Computed values

We ran revPBE on a sheet of Cl4HgZn (in-plane uniaxial ε = +3%, ⊥ shortest lattice translation, other dimensions kept constant) and found that its IP is 7.6 eV.
We ran PBE0@PBE on a sheet of Hf3Se8Zr (both in-plane lattice constants changed by +2.25%) and found that its IP is 6.6 eV.
We ran DFT (PBEsol) on a sheet of S3Se3Sn2Zr (remark: doubtful) and found that its IP is 6.1 eV.
When a sheet of GST124 is calculated with DFT-LDA (remark: doubtful), the IP is 4.8 eV.
When a sheet of In4SSe2Te3 is calculated with DFT (PBE) (remark: doubtful), the IP is 4.6 eV.
When a sheet of tungsten ditelluride (both in-plane lattice constants changed by +1.5%) is calculated with PBE+SOC, the IP is 4.5 eV.
When a sheet of As2PbSn is calculated with HSE06 hybrid DFT (remark: doubtful), the IP is 4.6 eV.
We ran PW91 on a sheet of BiGe2Sb3Te8 (both in-plane lattice constants changed by +0.75%) (remark: doubtful) and found that its IP is 4.6 eV.
We ran BLYP on a sheet of SSeTi (both in-plane lattice constants changed by +2.4%) (remark: doubtful) and found that its IP is 5.2 eV.
When a sheet of GeSc2Te4 is calculated with DFT (PBEsol), the IP is 5.3 eV.
We ran vdW-DF-cx on a sheet of BiSbTe3 (remark: doubtful) and found that its IP is 5.2 eV.
We ran WC on a sheet of Sb2SeTe2 and found that its IP is 5.1 eV.
When a sheet of SSe3V2 (at the lattice parameters of W2SSe3) is calculated with r2SCAN meta-GGA (remark: doubtful), the IP is 5.8 eV.
We ran r2SCAN meta-GGA on a sheet of ReS4V (both in-plane lattice constants changed by +1%) and found that its IP is 5.7 eV.
When a sheet of CdS6Sb2Sn is calculated with DFT (PBE), the IP is 5.6 eV.
When a sheet of molybdenum diselenide is calculated with HSE06@PBE, the IP is 5.4 eV.